Simulation summary

Formula, Space group, Functional, Remark, Result
rhenium triboride (ReB3), No. 166, r2SCAN, -, density 9.973 g/cm^3; mean nearest-neighbour distance 1.834 Å; cell length a 5.176 Å; unit-cell edge length c 9.414 Å; average of the 12 shortest interatomic distances from the Re site 2.332 Å
Ca2N2I, No. 15, BLYP, doubtful: it includes the strain energy of another functional's geometry, formation enthalpy -1.2 eV/atom